Simulation summary

formula  symmetry  theory  shear modulus (Hill average) [GPa]  Young's modulus (Hill average) [GPa]  elastic constant C11 [GPa]  elastic constant C12 [GPa]  elastic constant C13 [GPa]  elastic constant C33 [GPa]
Ti$_{2}$MnIr$_{2}$PdMg$_{2}$  P-4m2  PET-OMat-S (machine-learned potential)  59.78  154.1  212.0  46.67  101.6  169.9